Calculated properties

The reaction Si-C + H2O → Si-OH + H-C of one molecule with one Si-C bond in amorphous SiBCN network in which 8% of the atoms are hydrogen (simulation cell Si28B24N54C8H10) (1.93 Å bond selected for a low-energy activated complex, first shell of 3 N and 1 C for the attacked Si, 2 B and 2 Si for the leaving C, Si–C–neighbor angles 95°, 112°, 129°) was studied in r2SCAN on r2SCAN+rVV10 geometries (remark: the same calculation in r2SCAN+rVV10 missed its lab check on reaction energies; the glass is a bond-switching model; this glass's gap and easiest reactions may be those of defects), where its reaction energy (from the free gas and the empty glass, negative if favourable) equals -1.14 eV. Within RPBE on rescaled rev-vdW-DF2 geometries, inward diffusion of H at the Si-terminated MnP-type RhSi(011) surface (axes b < a < c, 1.3 H atoms/nm², from its most stable site up to 2.15 Å deep to that 2.15 to 4.3 Å deep) (remark: not checked against measurements) is found to have an overall barrier (without zero-point energy) of 0.44 eV. Within RPBE//rev-vdW-DF2, NH on Ru(0001) (remark: the same calculation in rev-vdW-DF2 missed its lab check) is found to have a formation energy (against NH3(g) and H2(g)) of -0.26 eV. The reaction O-H* + Hf(MeCp)2Me(OMe) → O-Hf(MeCp)2(OMe)* + CH4 (Hf(MeCp)2Me(OMe) = methoxo(methyl)bis(methylcyclopentadienyl)hafnium) at a full inhibitor layer of acetylacetone (enol) (bound by Hacac + OH* → C5H7O2* + H2O; 3.3 per nm²) on amorphous HfO2 film surface with an areal OH density of 6.7/nm² (1.19 nm² periodic slab, gas held at 10 Pa) was studied in transition-state theory on HSE06-D3(BJ)//r2SCAN+rVV10 (remark: not checked against measurements; a higher saddle may lie on the way; a spectator ligand has slipped on or left its metal; a surface atom is drawn up, over an unknown barrier; an unconfirmed saddle; one patch of a glass that a learned potential made; with estimated vibrations), where its log10 of the rate constant of the reaction from the adsorbed state in s⁻¹ (250 °C) equals -16.3.